- titanium dioxide (TiO₂) (P4₂/nmc), P = 6 GPa: GFN1-xTB (tight binding) enthalpy relative to the fluorite structure -274.6 meV/atom